Calculated properties

rock-salt lead(II) sulfide(110) surface, 4.2 Å thin film; PBE; electron affinity (EA): 3.04 eV [observed: PbS (Fm-3m): electron affinity = 4.6 eV (300 K)]
Au3AsS3 in #161; LDA (remark: doubtful); electron effective mass m*: 0.29 mₑ
TaHfTe4 in #10, 2D form, 1-layer; LDA; average DOS within approximately ±0.2 eV of the Fermi level: 0.539 states/eV per atom
ordered Mg0.25Cd0.5Zn0.25S(11-20) surface in #156, 10.0 Å thin film; PBEsol; ionisation energy: 6.03 eV
tetragonal chalcocite (copper(I) sulfide), (001)-oriented surface, 13.0 Å thin film; PET-OMAD-S (machine-learned potential); γ_surf: 0.59 J m⁻²
SnCuNi2(001) surface in #63, 4.3 Å thin film; PBE; γ_surf: 1.10 J m⁻²
HfSiO4 in Cmmm, (010) surface, 16.3 Å film; HSE06@PBE; theoretical energy band gap: 3.35 eV [observed: bulk HfSiO4 (amorphous): band gap = 6.0 eV]
ordered GaTe0.5Se0.5 in #156; PBE+D3(BJ); a-axis lattice constant: 3.938 angstrom; lattice parameter c: 16.17 angstrom; D_calc: 5.293 g/cm^3; average nearest-neighbor distance ⟨dNN⟩: 2.512 angstrom; avg. interlayer spacing: 8.085 angstrom
rutile VO2 in P42/mnm, (100) surface, 4.6 Å film; r2SCAN (remark: doubtful); average DOS within approximately ±0.2 eV of the Fermi level: 0.977 states/eV per atom
Ba3SrTaNbO9 in P3m1; MACE-MPA-0+D3(BJ) (machine-learned potential); Γ-point frequency of the computational cell's topmost phonon branch: 814.3 cm⁻¹; mixing energy relative to Ba3SrNb2O9 and Ba3SrTa2O9 in the P-3m1 structure: -1.131 meV per atom
ordered YSc1.5In0.5N3 in #6, V_Y⁰ center (site 1 of 2), 36-atom host supercell, chemical potentials taken from the elemental phases; LDA (remark: doubtful: it includes the strain energy of another functional's geometry); E_f: 9.36 eV
Al3GaIn2Sb6 in #5; r2SCAN; electron effective mass m*: 0.05 mₑ